Q: What does r2SCAN+rVV10 give for BaTh2N3F (space group Pnma)?
A: The magnetic moment is 0.00 μB per atom.

Task: estimate the r2SCAN+rVV10 result for Ba2N (space group P-3m1).
Answer: density 4.73 g/cm³, energy above competing phases 78 meV/atom, cohesive energy 3.64 eV/atom and states at Fermi level 0.45 per eV per atom

Q: What does r²SCAN give for ZrTa2AlC2 (space group P63/mmc)?
A: The volume is 13.9 Å³ per atom.

Q: What does r2SCAN+U ΔSCF, scaled to measurement give for CaLuAlO4 (space group Pnma)?
A: The estimated energy of Ce³⁺'s lowest 4f-5d absorption is 2.48 eV.

Q: What does r²SCAN give for Hf2W3N6 (space group P6_3/mcm)?
A: The formation energy is -1.01 eV per atom.

Task: estimate the r²SCAN result for Ti6O11 (space group C2/m).
Answer: shear modulus 59 GPa and Young's modulus 157 GPa

Task: estimate the HSE06 result for Bi2ZrO5 (space group Pnma).
Answer: formation energy -1.97 eV per atom

Task: estimate the r²SCAN result for Y2Pt (space group Pnma).
Answer: shear modulus 25 GPa and Young's modulus 66 GPa